compound & space group & case & method & result \\
\hline
tetragonal S2 Te3 Zn5(100) surface & I-4m2, tetragonal & 8.2 Å film & r2SCAN+rVV10 & electron affinity (EA) 3.43 eV \\
orthorhombic Ca1 La2 Ni2(100) surface & Cmmm, orthorhombic & 6.2 Å film & N12 & electronic density of states near the Fermi level (within about 0.2 eV) 1.162 states/eV per atom \\
monoclinic Pd1 Pt1 S3 Se1 & Cm, monoclinic & - & r2SCAN+D3(BJ) & atomic volume 20.2 A^3/atom \\
orthorhombic Fe1 Nb8 & Fmmm, orthorhombic & - & GGA-PBEsol & electronic density of states near the Fermi level (within about 0.2 eV) 0.982 states/eV per atom; G_VRH 48.88 GPa; VRH Young's modulus 135.1 GPa; Poisson's ratio (Hill) 0.382; longitudinal wave velocity of the polycrystalline aggregate 5.382 km/s; polycrystalline transverse sound velocity 2.348 km/s \\
cubic N1 Ta3 Zn2(001) surface & P4_132, cubic & 5.2 Å film & GGA-PBEsol & vacuum work function 3.98 eV \\
Co2NiAl & I-4m2 & (100) surface, 3.6 Å film & LDA & electronic density of states near the Fermi level (within about 0.2 eV) 1.356 states/eV per atom; spin polarisation near the Fermi level -44.26 %; largest single-site spin moment (m_max) 1.389 μB \\
Bi2Te3-type In2Te3 & R-3m & - & LDA & electronic density of states near the Fermi level (within about 0.4 eV) 0.382 states/eV per atom \\
tetragonal Au1 La2 Li1 O2 Te2 & P-4m2, tetragonal & - & r²SCAN & a 4.239 Å; c-axis length 9.693 Å \\